First-principles data

Hg2Br3I in Cm
functional: HSE06+D3
shortest Hg–neighbor distance in the first coordination shell: 2.455 Å
distance from Hg to its farthest first-shell neighbor: 2.625 Å

CuHg₂InTe₄ in Cm
functional: r2SCAN
shortest Hg–neighbor distance in the first coordination shell: 2.770 Å
distance from Hg to its farthest first-shell neighbor: 2.894 Å